First-principles data

According to PBE, CsRbSn4Cl5Br5 (P1) has an average distance d_avg from Rb to the 10 nearest atoms of 3.719 Å.